Within RPBE, O_i at the Σ5 (210)[001] STGB in fcc Cu (GB area per O atom 0.14 nm², pulled perpendicular to the GB at 0 K with Poisson contraction suppressed, GBs spaced 12 Å apart in a 30-site bicrystal of minimum transverse size 3.6 Å) (remark: not checked against measurements; less sure, as a step didn't converge; a rearranged structure's, as it gave way in part first, so it may depend much on the loading steps; usually a few % past an instability) is found to have an ideal strength in tension, taken as the highest normal stress of 10.6 GPa.